Computed values

r²SCAN+rVV10 gives the band of the O-H stretch of OH bonded to two Hf (one mode per cell) at the reacting site after the step O-H* + MoO2Cl2 → O-MoO2Cl* + HCl on (001) facet of monoclinic HfO₂ hydroxylated to 7.6 bridging OH sites per nm² (cell area 1.1 nm²) (remark: not checked against measurements; the product may have lower forms) an IR band intensity per simulation cell (electric field along the surface normal) of 30 km/mol.